Computed values

| compound | system | theory | remark | result |
|---|---|---|---|---|
| Mo(110), with half a layer of O in threefold hollows (2×1) | Hf atom (bonded to 4 F, and to 2 O of the surface) of intact adsorbed HfF4, coverage 0.89 per nm² | PBEsol ΔSCF on r²SCAN+rVV10 geometries | its lab check passed, but had no case like this; its calibration, in a metal, may not carry over; less sure for a transition metal in a compound | Hf 4f7/2 binding energy (referenced to the Fermi level, calibrated to one measured line) 16.71 eV |
| amorphous HfO2 with 6.7 OH per nm² | Hf atom (bonded to 4 N, and to O of the surface) of intact adsorbed Hf(NMe2)4, coverage 0.84 per nm² | PBEsol ΔSCF on r²SCAN+rVV10 geometries | its lab check passed, but had no case like this; one small patch, and a learned potential made the glass; its calibration, in a metal, may not carry over; at best metastable, as a reacted form is lower; a bond of the surface opens; less sure for a transition metal in a compound | Hf 4f7/2 binding energy (referenced to the vacuum level of the adsorbate-free surface, calibrated to one measured line) 19.75 eV |
| SiO2(101) (α-cristobalite, single SiOH: 4.9 nm⁻²) | Hf atom (in Cl3H2HfO3Si; bonded to O and 3 Cl, and to O of the surface) of the adsorbed product of the step Si-O-H* + HfCl4 → Si-O-HfCl3* + HCl (earlier: SiCl4 binds at O-H and loses Cl as HCl, then H2O replaces the grafted group's Cl with OH, releasing HCl (three times)), coverage 0.61 per nm² | HSE06 ΔSCF on r²SCAN+rVV10 geometries | its lab check passed, but had no case like this; its calibration, in a metal, may not carry over; the product may have lower forms; less sure for a transition metal in a compound | Hf 4f7/2 binding energy (referenced to the vacuum level of the adsorbate-free surface, calibrated to one measured line) 23.06 eV |
| pristine (0001) facet of α-phase Al2O3 | Hf atom (in Cl3Hf; bonded to 3 Cl, and to 3 O of the surface) of the adsorbed product of the step HfCl4 → HfCl3* + Cl*, coverage 0.73 per nm² | r²SCAN ΔSCF on r²SCAN+rVV10 geometries | its lab check passed, but had no case like this; its calibration, in a metal, may not carry over; the product may have lower forms; less sure for a transition metal in a compound | Hf 4f7/2 binding energy (referenced to the vacuum level of the adsorbate-free surface, calibrated to one measured line) 22.41 eV |